Calculated properties

When an ordered monolayer of the amine C4H11N (R-NH2 → RNH2*, R = butyl) on Cu(111) (clean surface) (molecules packed at 5.21 per nm², 2 to a cell) is calculated with BEEF-vdW on rev-vdW-DF2 geometries (remark: this kind of calculation missed its lab check; such changes were mostly too negative; not every molecule is bonded to the surface), the ΔΦ is -2.00 eV.